{"formula": "Li2PaWO6", "sg": "P-1", "xc": "DFT (r2SCAN)", "degree of spin polarization of the current [%]": 100}
{"formula": "C26H26BrN3O3", "sg": "P1", "xc": "r²SCAN+rVV10", "average Bader volume of C [Å^3]": 9.4, "average Bader volume of H [Å^3]": 6.3, "average Bader volume of O [Å^3]": 14.5, "average Bader volume of N [Å^3]": 19.6, "average Bader volume of Br [Å^3]": 36.1}
{"formula": "RbYSe4", "sg": "P4/nbm", "xc": "r²SCAN+rVV10", "electron effective mass [m_e]": 0.51}
{"formula": "KCr(C2O4)2·2H2O", "sg": "C2/m", "xc": "r²SCAN+U", "Cr local moment [Bohr magnetons]": 2.43}
{"formula": "Ag2Au2Zn3", "sg": "C2/m", "xc": "DFT (r2SCAN)", "mean atomic volume [A^3/atom]": 16.0}
{"formula": "LuNi2Al3", "sg": "P6/mmm", "xc": "DFT (r2SCAN)", "distance between the nearest nickel and aluminum atoms [angstrom]": 2.46, "distance between the nearest lutetium and nickel atoms [angstrom]": 2.77}
{"formula": "ordered Sr0.25Ca0.75Al2", "sg": "R3m", "xc": "DFT (r2SCAN)", "minimum Al–Al interatomic distance [angstrom]": 2.82, "distance between the nearest calcium and aluminum atoms [angstrom]": 3.30, "distance between the nearest strontium and aluminum atoms [angstrom]": 3.34}
{"formula": "BaCa2MgSi2O8", "sg": "P-3", "xc": "DFT (r2SCAN)", "EFG V_zz (Si) [×10²¹ V/m²]": -2.64, "η_Q(Si)": 0.00}